Computed values

formula & symmetry & system & functional & remark & ²⁵Mg Fermi contact term a_iso [MHz] & ²⁵Mg axial hyperfine parameter b (A∥ = a + 2b) [MHz] \\
\hline
MgO & Fm-3m & magnesium-site platinum, charge +1, spin 1/2, about D4h symmetry, nucleus: Mg with 6 O at 2.07 to 2.15 Å, 3.01 Å from the atom with the most spin, mean of 8 alike & HSE06 & the isotropic part lacks core polarization & 0.65 & -0.12 \\
diamond (C) & - & substitutional magnesium impurity complexed with a substitutional silicon impurity, charge +1, spin 1/2, about Cs symmetry, nucleus: Mg with 9 C at 1.82 to 2.12 Å and 1 Si at 2.23 Å, part of the defect, 1.85 Å from the atom with the most spin & r2SCAN on HSE06 geometries & probably depends on the cell's size; the isotropic part lacks core polarization & 0.10 & -1.54 \\